Calculated properties

interstitial H in amorphous In-Ga-Zn oxide (In:Ga:Zn = 3:1:1), 168-atom sample no. 3 | HISS (remark: a learned potential made the glass; not checked against measurements) | (+1/-1) transition level below the conduction band minimum (most stable site for each charge state, hydride only for charge -1): -0.96 eV | energy of the conduction band minimum relative to the (+1/-1) transition level, between each charge state's most favourable site: -0.55 eV
gaseous CoCl(CO)2, name: dicarbonylchlorocobalt | ωB97X-D3(BJ) | zero-point energy EZP: 0.441 eV | lowest harmonic vibrational frequency: 45 cm⁻¹ | maximum harmonic vibrational wavenumber: 2230 cm⁻¹
amorphous InGaZnO4 of low density (5.53 g/cm³), O atom (neighbours Ga at 1.83 Å (which has 4 O), Ga at 1.92 Å (4 O), In at 2.06 Å (5 O); 1.38 Å from the defect) at an O vacancy (charge +2; the missing O was bonded to 1 In, 2 Ga and 1 Zn; nearest metals Ga at 2.1 Å, Ga at 2.2 Å, In at 2.5 Å, Zn at 2.8 Å and Ga at 3.7 Å) | HSE06 ΔSCF on r2SCAN geometries (remark: not checked against measurements; a learned potential made the glass; without the cell's charged background, about 0.2 eV higher per unit of positive charge) | ΔEB(O 1s) with respect to the pristine-film O average: 0.79 eV
Ge (Fd-3m) with P on 3.12% of the Ge sites (1.4×10²¹ cm⁻³), periodic array of neutral dopants, at the undoped r2SCAN lattice, no spin-orbit coupling, conduction band edge taken at L | HSE06 on r2SCAN geometries (remark: not checked against measurements) | εF − εc for rigid undoped-host bands at matched electron concentration: 0.520 eV | density of states at the Fermi energy for a rigid-band model of the pristine host with equal electron density: 7.2e+21 per eV per cm³
a free-standing (11-20) film of 10 cation layers cut from wurtzite (P63mc) GaN, with 1 H2O taken up on each face per 29 Å² cell | one-shot HSE06 on r2SCAN+rVV10 orbitals and geometries (remark: not checked against measurements) | E − E(bulk P63mc wurtzite + free H2O) at 0 K: 141.1 meV per cation
96° (3 -2 5)/(-4 1 -5) asymmetric grain boundary in MnP-type NiSi | LAK + Landauer transport (remark: the same calculation in r2SCAN missed its lab check on pure metals' clean boundaries; a lower structure may exist) | specific resistance (resistance × area): 2.17 fΩ m² | average reflection probability R for electrons incident from the (3 -2 5) grain: 56.2 % | average reflection probability R for electrons incident from the (-4 1 -5) grain: 57.0 % | Landauer conductance divided by cross-sectional area: 0.2613 ×10¹⁵ S/m²
CH3CH2CHC* dissociation to CH3CHCHC* + H* at the (10-15) surface of ruthenium | RPBE//rev-vdW-DF2 (remark: not checked against measurements) | surface reaction energy ΔE, each adsorbate in its own cell: -0.49 eV
chlorine interstitial (Cl_i) in amorphous In-Zn oxide with In:Zn = 1:3, Fermi level at the conduction band minimum, against ½Cl2 | DFT (r2SCAN) (remark: a learned potential made the glass; not checked against measurements) | standard deviation of the formation energy over sites, charge state -1: 0.22 eV
decomposition of surface-bound SiCH3 to surface-bound CH3 and Si on Mo(110) with 12.5 coadsorbed C atoms per nm², 1.12 nm² cell | RPBE//rev-vdW-DF2 (remark: not checked against measurements; the surface itself rearranges; the layer rearranges into a lower form than its reference; an adsorbed state may be short-lived; the layer has a lower arrangement that the search missed; may include a further rebuilding of the surface) | surface reaction energy ΔE, each adsorbate in its own cell: -0.48 eV
amorphous Al2O3 with 7.2 OH/nm², reaction Mo(CO)6 → Mo(CO)5* + CO at a full inhibitor layer of 2,2,6,6-tetramethyl-3,5-heptanedione (enol) (bound by Hthd + OH* → C11H19O2* + H2O; 1.8 per nm²), 1.11 nm² cell, gas at 10 Pa | transition-state theory on optB88-vdW//r2SCAN+rVV10 (remark: not checked against measurements; a structure isn't fully relaxed; from a constrained structure, not a true saddle; one patch of a glass that a learned potential made; the slab has a lower form; with estimated vibrations) | log10 k_fwd (k_fwd in s⁻¹, adsorbed reactant) at 250 °C: -34.1
the Sc adatom on Al-terminated L12 Al3Sc(210), ideal cut, lowest-energy termination | DFT (r2SCAN) (remark: this method missed its lab check on pure metals' adatoms; a lower path may exist; uses lower magnetic states in which it wasn't relaxed; this ideal face wouldn't be stable in equilibrium) | migration barrier perpendicular to [001]: 2.12 eV
a free-standing (001) film of 6 cation layers cut from β (C2/m) Ga2O3, indexed on a 12.2 × 3.0 × 5.8 Å cell, 2×1 cell, with 1 H2O taken up on each face per 37 Å² cell | one-shot HSE06 on r2SCAN+rVV10 orbitals and geometries (remark: the same calculation in r2SCAN+rVV10 missed its lab check) | surface formation energy (mean of both faces, relative to the crystal and free H2O at 0 K): 0.60 J/m2 | average adsorption energy E_ads per H2O molecule, referenced to the clean slab (negative if favourable): -1.975 eV
TiN(111), with a full layer of O in the places of the next N, and H on one O in three versus amorphous Si3N4 with 4.3 NH2 and 4.3 NH per nm², initial uptake of MoF6 with no inhibitor, precursor at 10 Pa | transition-state theory on r2SCAN+rVV10 (no better than guessing on published processes) (remark: this method missed its lab check on sticking probabilities; first steps on ideal surfaces, not a film's selectivity; one patch of a glass that a learned potential made; the slab has a lower form; this approach missed its lab check on selectivity) | log10(rate on oxidised TiN / rate on Si3N4) at 250 °C: 0.2 | log10(rate on oxidised TiN / rate on Si3N4) at 400 °C: 1.0 | log10(rate on oxidised TiN / rate on Si3N4) at 550 °C: 1.7
bare TiN(100) slab, reaction [C4H12NSi]* + Mo(NMe2)4 → NMe2* + [C4H12NSi]Mo(NMe2)3* (Mo(NMe2)4 = tetrakis(dimethylamido)molybdenum) at a full inhibitor layer of bis(dimethylamino)dimethylsilane (bound by SiMe2(NMe2)2 → SiC4H12N* + C2H6N*; 1.1 per nm²), less one molecule per cell,, 1.78 nm² cell, gas at 10 Pa | transition-state theory on r2SCAN+rVV10 (remark: not checked against measurements; from a constrained structure, not a true saddle; with estimated vibrations) | log10 of the first-order pre-exponential factor for reaction of the adsorbed species in s⁻¹ at 250 °C: 13.1 | log10 k_fwd (k_fwd in s⁻¹, adsorbed reactant) at 250 °C: -47.2
fcc-Ir(111)/CsCl-structured RuSi(110) heterointerface, listed from the bottom up, matched at 13:7 surface cells, strained by up to 1%, close-packed rows parallel | PBEsol with spin–orbit coupling + Landauer transport (remark: the same calculation in r2SCAN missed its lab check on sharp joins of pure metals; an idealized interface) | specific resistance (resistance × area): 3.21 fΩ m² | R̄ (incident from bottom Ir): 88.4 % | mean electron reflection probability for incidence from the upper RuSi: 46.7 % | Landauer conductance divided by cross-sectional area: 0.2104 ×10¹⁵ S/m²
TiSi2 (Fddd, no. 70), suspended (111)-oriented film, 1.24 nm in thickness,, with a the shortest axis and c the longest, 20 atomic layers, both faces Si-terminated and cut 0.28 Å above the next Si layer | DFT (r2SCAN) (remark: partly reconstructed from the ideal cut) | relaxed interlayer distance between layers 1 and 2 from the top: 0.335 Å | relaxed interlayer distance between layers 2 and 3 from the top: 1.030 Å | relaxed interlayer distance between layers 3 and 4 from the top: 0.141 Å